[HSE06] CrSc2SbO8 (space group No. 65), neutral antimony antisite on the scandium site (Sb_Sc), 24-atom supercell, elemental reference states (remark: doubtful: it includes the strain energy of another functional's geometry): formation energy E_f = 2.5 eV
[r2SCAN+SOC] SrCaAuSi3 (space group Fmmm), neutral Sr-on-Ca antisite, 24-atom cell, from the pure elements: formation energy E_f = 0.0 eV